V2Mn (space group Cmcm) was studied in r2SCAN, where its average Bader charge of V equals 0.41 e and its average Bader charge of Mn equals -0.82 e.